RbAuB4N4 (space group Pmm2) by r2SCAN+rVV10 => average volume per atom 14.4 Å3/atom